With GGA-PBEsol, we obtain for a neutral vacant Sc site (Va_{Sc}) in cubic Sc6ZrS8 (space group Fm-3m) (relative to the pure elements, supercell of 30 atoms) a ΔEf of 2.14 eV.